Simulation summary

Within r2SCAN+rVV10, C4H5CdN3O6 [P21/c] is found to have an exfoliation energy of the unrelaxed monolayer of 61.4 meV/Å², an interlayer spacing in the crystal of 7.38 Å and a min. interlayer contact length of 1.64 Å.